Crystal, Symmetry, System, Functional, Electron work function [eV]
MgNb2Rh3, P4/mmm, "(110) surface, 6.2 Å film", BEEF-vdW, 4.62